First-principles data

DFT (r2SCAN) predicts that YScV2Si4S4 (space group I4mm) (+2.4% biaxial strain in the (001) plane, other dimensions held) has an electronic DOS in a window of about ±0.4 eV centered on the Fermi energy of 0.445 states/eV per atom and an average in-plane stress (σxx + σyy)/2 (tensile > 0) of 6.206 GPa.
DFT-PBE gives ordered BaHf₀.₅Zr₀.₅O₃ (space group #225) a theoretical density of 7.082 g/cc, a ⟨dNN⟩ of 2.278 Å, an a-axis lattice constant of 8.437 Å and an average distance from the Ba site to its 8 nearest neighbors of 2.983 Å.